DFT results

monoclinic InGaZnO4 (P2/m), missing In atom, Ga and Zn ordered in rows, charge -3, on the In site with 6 O at 2.15 to 2.21 Å, atom: O with 1 Zn at 1.88 Å and 2 In at 2.06 Å, 2.4 Å from the defect | r2SCAN ΔSCF (remark: such values missed their lab check) | ΔEB(O 1s) relative to the same site in the perfect lattice: -1.80 eV | O 1s BE shift referenced to the mean over O sites in the pristine host: -2.04 eV | initial-state term of ΔEB(O 1s) (defective minus perfect crystal, same site): -1.94 eV | screening contribution to the O 1s binding-energy shift with respect to the corresponding site in the pristine crystal: 0.14 eV